According to DFT (r2SCAN), tantalum at the hafnium position next to a nitrogen interstitial defect (Ta_Hf–N_i) in monoclinic hafnium oxide (charge 0, on the O site with 3 Hf at 2.04 to 2.14 Å, atom: O with 1 N at 1.49 Å, 1 Ta at 2.02 Å and 2 Hf at 2.18 to 2.67 Å, part of the defect) has an O Bader charge q (ground state) of -0.82 e.